Calculated properties

At the r²SCAN level, C interstitial migration in Si₂N₂O [Cmc2₁] (path: the lowest for long-range travel along one line, charge -2) (remark: a rival form or path lies close; not checked against measurements) shows a ΔP_min, lowest principal value of the transition-state elastic dipole tensor less the orientational average of the ground-state one (P > 0 for expansion) of -12.2 eV, an intermediate principal value of the saddle-point elastic dipole tensor relative to the orientation-averaged ground state (positive = expansive) of -1.9 eV and a largest eigenvalue of ΔPij = Pij(saddle) − ⟨Pij(ground state)⟩ averaged over orientations (positive for lattice expansion) of 6.1 eV.

According to r²SCAN, Ru interstitial migration in zircon-type HfSiO₄ (path: the lowest for long-range travel along one line, charge +1) (remark: a change of spin could lower the barrier; the supercell may bias an open shell's anisotropy; not checked against measurements) has a ΔP_min, lowest principal value of the transition-state elastic dipole tensor less the orientational average of the ground-state one (P > 0 for expansion) of -2.1 eV, an intermediate principal value of the saddle-point elastic dipole tensor relative to the orientation-averaged ground state (positive = expansive) of 4.4 eV and a largest eigenvalue of ΔPij = Pij(saddle) − ⟨Pij(ground state)⟩ averaged over orientations (positive for lattice expansion) of 5.2 eV.

At the GGA-PBEsol level, Ca-vacancy-assisted migration of Ca-site Ga in cubic CaF₂ (path: the lowest for long-range travel, charge -1) (remark: a rival form or path lies close; not checked against measurements) shows a ΔP_min, lowest principal value of the transition-state elastic dipole tensor less the orientational average of the ground-state one (P > 0 for expansion) of -4.7 eV, an intermediate principal value of the saddle-point elastic dipole tensor relative to the orientation-averaged ground state (positive = expansive) of 4.9 eV and a largest eigenvalue of ΔPij = Pij(saddle) − ⟨Pij(ground state)⟩ averaged over orientations (positive for lattice expansion) of 14.1 eV.

According to GGA-PBEsol, Ta-vacancy-assisted migration of Ta-site Cr in bcc Ta (path: the lowest for long-range travel) (remark: this method missed its lab check) has a ΔP_min, lowest principal value of the transition-state elastic dipole tensor less the orientational average of the ground-state one (P > 0 for expansion) of 2.9 eV, an intermediate principal value of the saddle-point elastic dipole tensor relative to the orientation-averaged ground state (positive = expansive) of 2.9 eV and a largest eigenvalue of ΔPij = Pij(saddle) − ⟨Pij(ground state)⟩ averaged over orientations (positive for lattice expansion) of 3.8 eV.

At the GGA-PBEsol level, B-vacancy-assisted migration of B-site Ti in BN [F-43m] (path: the lowest for long-range travel, charge -2) (remark: not checked against measurements) shows a ΔP_min, lowest principal value of the transition-state elastic dipole tensor less the orientational average of the ground-state one (P > 0 for expansion) of -19.0 eV, an intermediate principal value of the saddle-point elastic dipole tensor relative to the orientation-averaged ground state (positive = expansive) of 3.4 eV and a largest eigenvalue of ΔPij = Pij(saddle) − ⟨Pij(ground state)⟩ averaged over orientations (positive for lattice expansion) of 22.8 eV.

According to GGA-PBEsol, Ge interstitial migration in zinc-blende GaP [F-43m] (path: the lowest for long-range travel, charge +2) (remark: a rival form or path lies close; not checked against measurements) has a ΔP_min, lowest principal value of the transition-state elastic dipole tensor less the orientational average of the ground-state one (P > 0 for expansion) of -3.8 eV, an intermediate principal value of the saddle-point elastic dipole tensor relative to the orientation-averaged ground state (positive = expansive) of -1.8 eV and a largest eigenvalue of ΔPij = Pij(saddle) − ⟨Pij(ground state)⟩ averaged over orientations (positive for lattice expansion) of 8.8 eV.

According to GGA-PBEsol, O-vacancy-assisted migration of O-site C in hexagonal GeO₂ (path: the lowest for long-range travel along one line, charge -2) (remark: a rival form or path lies close; not checked against measurements) has a ΔP_min, lowest principal value of the transition-state elastic dipole tensor less the orientational average of the ground-state one (P > 0 for expansion) of -7.8 eV, an intermediate principal value of the saddle-point elastic dipole tensor relative to the orientation-averaged ground state (positive = expansive) of 4.7 eV and a largest eigenvalue of ΔPij = Pij(saddle) − ⟨Pij(ground state)⟩ averaged over orientations (positive for lattice expansion) of 9.4 eV.

At the GGA-PBEsol level, Li interstitial migration in ZrSiO₄ [I4₁/amd] (path: the lowest for long-range travel along one line, charge +1) (remark: not checked against measurements) shows a ΔP_min, lowest principal value of the transition-state elastic dipole tensor less the orientational average of the ground-state one (P > 0 for expansion) of -2.2 eV, an intermediate principal value of the saddle-point elastic dipole tensor relative to the orientation-averaged ground state (positive = expansive) of -0.9 eV and a largest eigenvalue of ΔPij = Pij(saddle) − ⟨Pij(ground state)⟩ averaged over orientations (positive for lattice expansion) of 1.1 eV.

At the GGA-PBEsol level, K interstitial migration in c-BAs (path: the lowest for long-range travel, charge +1) (remark: not checked against measurements) shows a ΔP_min, lowest principal value of the transition-state elastic dipole tensor less the orientational average of the ground-state one (P > 0 for expansion) of -10.3 eV, an intermediate principal value of the saddle-point elastic dipole tensor relative to the orientation-averaged ground state (positive = expansive) of -5.3 eV and a largest eigenvalue of ΔPij = Pij(saddle) − ⟨Pij(ground state)⟩ averaged over orientations (positive for lattice expansion) of 18.3 eV.

At the RPBE level, Nb-vacancy-assisted migration of Nb-site Ru in body-centered cubic Nb (path: the lowest for long-range travel) (remark: an unconfirmed saddle; the same calculation in PBEsol missed its lab check) shows a ΔP_min, lowest principal value of the transition-state elastic dipole tensor less the orientational average of the ground-state one (P > 0 for expansion) of -1.2 eV, an intermediate principal value of the saddle-point elastic dipole tensor relative to the orientation-averaged ground state (positive = expansive) of 2.7 eV and a largest eigenvalue of ΔPij = Pij(saddle) − ⟨Pij(ground state)⟩ averaged over orientations (positive for lattice expansion) of 2.7 eV.

According to HSE, Cr interstitial migration in ferroelectric orthorhombic HfO₂ (path: the lowest for long-range travel along one line, charge 0) (remark: a change of spin could lower the barrier; the supercell may bias an open shell's anisotropy; not checked against measurements) has a ΔP_min, lowest principal value of the transition-state elastic dipole tensor less the orientational average of the ground-state one (P > 0 for expansion) of -2.9 eV, an intermediate principal value of the saddle-point elastic dipole tensor relative to the orientation-averaged ground state (positive = expansive) of 6.7 eV and a largest eigenvalue of ΔPij = Pij(saddle) − ⟨Pij(ground state)⟩ averaged over orientations (positive for lattice expansion) of 24.3 eV.